With hybrid DFT (HSE06), we obtain for a carbon substitutional on indium in zinc-blende InP (defect charge -1, C relaxes away from the ideal site) (remark: rough, as its electronic state depends on the k-points) a C self-force constant along the softest principal axis of 3.7 eV/Å², an on-site IFC of C (intermediate axis) of 21.4 eV/Å² and a largest eigenvalue of the on-site force-constant matrix of C of 21.4 eV/Å².